We ran harmonic transition-state theory on optB88-vdW//rev-vdW-DF2 on the conversion of adsorbed Ru(CH₂CHCH₂)₂ and adsorbed oxygen into adsorbed Ru(CH₂CHCH₂)(CH₂CHCH) and adsorbed OH on Ru(0001) (remark: the same calculation in rev-vdW-DF2 missed its lab check on barriers; a lower path, on which other bonds change too, may exist; the barrier may be far too high, as the path may not begin at the reactant's lowest pose) and found that its log₁₀(k1/s⁻¹), forward step, per site with θ = 1 for each adsorbed reactant, T = 200 °C is -2.9, its log₁₀(k1/s⁻¹), forward step, per site with θ = 1 for each adsorbed reactant, T = 300 °C is 0.0, its log₁₀(k1/s⁻¹), forward step, per site with θ = 1 for each adsorbed reactant, T = 400 °C is 2.0 and its log10 of the backward rate constant in site⁻¹ s⁻¹ at 300 °C and unit coverages is 0.8.
When CH₂CH* → C₂H₂* + H* on Mo(110) is calculated with harmonic transition-state theory on rev-vdW-DF2 (remark: this method missed its lab check on barriers; the saddle is mainly another motion than the bond's breaking), the base-10 logarithm of the forward reaction rate constant in s⁻¹ at 200 °C is 12.3, the base-10 logarithm of the forward reaction rate constant in s⁻¹ at 300 °C is 12.3, the base-10 logarithm of the forward reaction rate constant in s⁻¹ at 400 °C is 12.4 and the log10 of the backward rate constant in site⁻¹ s⁻¹ at 300 °C and unit coverages is 2.1.